ordered Ga0.25Al0.75As (P3m1), neutral As vacancy (site 4 of 8), 64-atom cell by r2SCAN meta-GGA -> theoretical E_LUMO − E_HOMO 0.000 eV
cesium tetrafluoroaurate(III) (C2/m), substitutional Mg impurity at the Au site (site 2 of 2), 1 in 4 by TASK -> theoretical E_LUMO − E_HOMO 0.000 eV
Rb2ZnP2Se6 (P-1), substitutional Sb impurity at the Se site (site 5 of 6), 1 in 24 by HSE06 hybrid DFT -> theoretical E_LUMO − E_HOMO 1.363 eV, net magnetic moment of the simulation cell (spin only) 1 μB, max. atomic spin moment ms 0.331 μB
SrPb3Te4 (Cmmm), neutral Sr vacancy, 32-atom cell by r²SCANh -> theoretical E_LUMO − E_HOMO 0.000 eV
ordered MoS0.25Se1.5Te0.25 (P3m1), neutral Te self-interstitial, 48-atom cell by SCAN (remark: doubtful: the cells may differ in a second way, such as a distortion that only some of them made, so their differences needn't come from the stated change) -> theoretical E_LUMO − E_HOMO 0.000 eV
copper(I) tetracyanoborate (P-43m), substitutional Bi impurity at the C site, 1 in 16 by HSE06 hybrid DFT (remark: doubtful: the run may have ended in a false, metastable or unconverged electronic or spin state) -> theoretical E_LUMO − E_HOMO 0.000 eV, net magnetic moment of the simulation cell (spin only) 0.000 μB, max. atomic spin moment ms 0.002 μB
germanium (P43212), substitutional Cr dopant (site 1 of 2), 1 in 48 by r2SCAN meta-GGA -> theoretical E_LUMO − E_HOMO 0.159 eV
BiSb11Te12 (C2/m), far pair by HSE06+D3(BJ) (remark: doubtful: the k-points may have missed a band edge, or a crossing of bands) -> theoretical E_LUMO − E_HOMO 0.048 eV
Ga5AlN6 (Pm), neutral Ga vacancy (site 1 of 5), 24-atom cell by HSE06 hybrid DFT -> theoretical E_LUMO − E_HOMO 0.964 eV, net magnetic moment of the simulation cell (spin only) 3 μB, max. atomic spin moment ms 0.675 μB
CuCr4AlSe8 (F-43m) by DFT (PBEsol) -> theoretical E_LUMO − E_HOMO 0.000 eV
K2FeO6I (Fm-3m) by rVV10 (remark: not the ground state) -> theoretical E_LUMO − E_HOMO 0.000 eV
In5Ga2N7 (I-4m2), substitutional As impurity at the N site (site 1 of 4), 14.3% As by DFT-LDA -> theoretical E_LUMO − E_HOMO 0.000 eV
TiSn3S2Se6 (P3m1), neutral Ti on the Sn site (site 2 of 3), 36-atom cell by GAM -> theoretical E_LUMO − E_HOMO 0.000 eV
KVS2O8 (R-3) by r²SCANh -> theoretical E_LUMO − E_HOMO 2.484 eV, max. atomic spin moment ms 1.685 μB
Bi4Sb2Se4Te5 (P1), Pb substituting for Sb (next to 4 Se and 2 Te), 1 in 4 by DFT-LDA -> theoretical E_LUMO − E_HOMO 0.000 eV
Ga3Al3P5Sb (P3m1), neutral Al-on-Ga antisite (site 2 of 3), 36-atom cell by optB88-vdW -> theoretical E_LUMO − E_HOMO 0.000 eV
TiSe5 (Cmcm), substitutional Te impurity at the Se site (3-fold site), 5% Te by HSE06+D3(BJ) (remark: doubtful: the k-points may have missed a band edge, or a crossing of bands) -> theoretical E_LUMO − E_HOMO 0.046 eV
ordered SnS0.75SeTe0.25 (Pm) by revTPSS -> theoretical E_LUMO − E_HOMO 0.000 eV
MgSnBi2 (I-42d) by HSE06 hybrid DFT (remark: doubtful: the k-points may have missed a band edge, or a crossing of bands) -> theoretical E_LUMO − E_HOMO 0.020 eV
H4FeNBr3 (P63), substitutional S impurity at the N site, 1 in 4 by HSE06 hybrid DFT -> theoretical E_LUMO − E_HOMO 1.136 eV, net magnetic moment of the simulation cell (spin only) 15 μB, max. atomic spin moment ms 3.541 μB
Bi2Sb2Te3 (R-3m), substitutional As impurity at the Bi site, 1 in 8 by r2SCAN meta-GGA -> theoretical E_LUMO − E_HOMO 0.000 eV
ordered In0.5Ga0.5S0.125Se0.875 (Cm), substitutional Sn impurity at the Ga site (site 1 of 4), 1 in 8 by HSE06+D3(BJ) -> theoretical E_LUMO − E_HOMO 0.000 eV
ordered HfS1.5Se0.5 (P3m1), substitutional As impurity at the S site (site 1 of 3), 1 in 12 by DSH -> theoretical E_LUMO − E_HOMO 0.000 eV
stannite copper cadmium germanium selenide (I-42m), substitutional Sb impurity at the Ge site, 1 in 4 by r2SCAN meta-GGA -> theoretical E_LUMO − E_HOMO 0.000 eV